Crystal & Symmetry & Case & Functional & Lattice thermal conductivity within one 100 nm grain (a) [W/(m K)] & Lattice thermal conductivity within one 100 nm grain (b) [W/(m K)] & Lattice thermal conductivity within one 100 nm grain (c) [W/(m K)] \\
\hline
CaIn$_{2}$P$_{2}$ & P6$_{3}$/mmc & at 300 K & r²SCAN & 3.6 & 3.6 & 2.5 \\
As$_{3}$Sr$_{2}$Zn$_{2}$ & C2/m & at 300 K & r²SCAN & 1.4 & 2.2 & 1.5 \\